| crystal | space group | method | excess enthalpy over a mechanical mixture of R3 Na2TiWO6 and R3 Ag2TiWO6 [meV atom⁻¹] |
|---|---|---|---|
| NaAgTiWO6 | R3 | MS2 | 0.218 |